Computed values

1. NaTi6Mn2O13 (sodium titanium manganese oxide) (R-3, rhombohedral): r2SCAN net magnetic moment μ 0.59 μB per atom
2. intermetallic Fe9PtPd2 (P4/mmm, tetragonal), (001)-plane biaxial strain: +1%, cell clamped out of plane: PBEsol net magnetic moment μ 2.10 μB per atom
3. D019 MoCo3: r2SCAN net magnetic moment μ 0.49 μB per atom
4. MnZn (Pm-3m): r2SCAN net magnetic moment μ 1.91 μB per atom
5. HfZrCo6B (P4mm), -2.4% biaxial strain in the (100) plane: PBE net magnetic moment μ 0.29 μB per atom
6. Sr2RuNbO6 (strontium ruthenium niobium oxide) (P4/mmm, tetragonal), uniaxial strain ε = +2% along [001]: PBEsol net magnetic moment μ 0.09 μB per atom
7. SrV3O7 (strontium vanadium oxide) (Pmmn, orthorhombic): r2SCAN net magnetic moment μ 0.27 μB per atom
8. rutile vanadium dioxide (P42/mnm, tetragonal), same cell size and shape as GeO2: PBE net magnetic moment μ 0.33 μB per atom
9. VHfSSe3 (P3m1, trigonal): LDA net magnetic moment μ 0.15 μB per atom
10. NiFe (P4/nmm), +2% biaxial strain in the (110) plane: r2SCAN net magnetic moment μ 1.71 μB per atom [experiment: unstrained Fe0.5Ni0.5 (alloy, Fm-3m): saturation moment per atom 1.56 μB (single crystal, 300 K, disordered, volume magnetization)]
11. Sr2RuSnO6 (strontium ruthenium tin oxide) (I4/m, tetragonal), ε_biax = +1% in the (100) plane: BLYP (remark: not the ground state) net magnetic moment μ 0.20 μB per atom
12. HCrO2 (Pm, monoclinic), uniaxial strain ε = +1.2% along [001]: RPBE net magnetic moment μ 0.00 μB per atom